{"formula": "ZrNF", "sg": "P21/c, No. 14", "xc": "r²SCAN+D4", "ΔHf [eV/atom]": -2.9}
{"formula": "orthorhombic BeSiN2", "sg": "Pna21", "xc": "r²SCAN+rVV10", "ΔHf [eV/atom]": -1.5}
{"formula": "ZnTlCl3", "sg": "Pnma, No. 62", "xc": "r²SCAN+rVV10", "ΔHf [eV/atom]": -1.4}
{"formula": "Rh4Sc2Ba", "sg": "P4/mmm, No. 123", "xc": "r²SCAN", "ΔHf [eV/atom]": -0.4}
{"formula": "Pt2Hf2Ca", "sg": "I4/mmm, No. 139", "case": "no spin", "xc": "r²SCAN", "ΔHf [eV/atom]": -0.9}
{"formula": "AlCdI4", "sg": "P-1, No. 2", "xc": "HSE06+D3", "ΔHf [eV/atom]": -0.6}
{"formula": "TiPbO3", "sg": "R3m, No. 160", "xc": "r²SCAN", "ΔHf [eV/atom]": -2.5, "experiment": "TiPbO3 (macedonite, P4mm): formation enthalpy -1198.7 kJ/mol (298.15 K)"}
{"formula": "Y2Ba3O5Se", "sg": "Pmm2, No. 25", "xc": "r²SCAN", "ΔHf [eV/atom]": -3.2}
{"formula": "Pa2NiGa4Te2", "sg": "I4/mmm", "xc": "r²SCAN", "ΔHf [eV/atom]": -0.6}
{"formula": "L21 GaNi2Sc", "xc": "r²SCAN", "ΔHf [eV/atom]": -0.6}
{"formula": "Ag4BaS3", "sg": "Cmcm, No. 63", "xc": "r²SCAN+rVV10", "ΔHf [eV/atom]": -0.7}
{"formula": "TaO5P", "sg": "Cc, No. 9", "xc": "r²SCAN", "ΔHf [eV/atom]": -2.8}
{"formula": "Rb4SiO4", "sg": "I-4", "xc": "r²SCAN", "ΔHf [eV/atom]": -2.1}
{"formula": "Na3Al2(PO4)3", "sg": "C2/c", "xc": "r²SCAN", "ΔHf [eV/atom]": -2.7}
{"formula": "Be4Al5B11O28", "sg": "P1", "xc": "r²SCAN", "ΔHf [eV/atom]": -2.8}
{"formula": "Rh3AcB", "sg": "Pm-3m, No. 221", "xc": "r²SCAN+rVV10", "ΔHf [eV/atom]": -0.6}
{"formula": "Mo6CdS8", "sg": "R-3, No. 148", "xc": "r²SCAN", "ΔHf [eV/atom]": -0.8}
{"formula": "MgTeO4", "sg": "Cmmm, No. 65", "xc": "r²SCAN", "ΔHf [eV/atom]": -1.8}
{"formula": "Ta5Si3As", "sg": "P-1, No. 2", "xc": "r²SCAN+rVV10", "ΔHf [eV/atom]": -0.5}
{"formula": "Be9Te6Se2Br2", "sg": "Cmm2, No. 35", "xc": "r²SCAN+rVV10", "ΔHf [eV/atom]": -0.6}
{"formula": "ZrGeTe", "sg": "P4/nmm, No. 129", "xc": "r²SCAN", "ΔHf [eV/atom]": -0.9}
{"formula": "TaS2Cl2", "sg": "C2/m, No. 12", "xc": "r²SCAN+rVV10", "ΔHf [eV/atom]": -1.1}
{"formula": "MgMo2O7", "sg": "P21", "xc": "r²SCAN", "ΔHf [eV/atom]": -2.3}
{"formula": "Hf4NaP5", "sg": "I4/m, No. 87", "xc": "r²SCAN", "ΔHf [eV/atom]": -1.2}